According to DFT-r2SCAN, Sc3CoIr2 (Cmmm) has a mean Sc Bader volume of 9.8 Å3, a mean Co Bader volume of 18.7 Å3 and a mean Ir Bader volume of 24.6 Å3.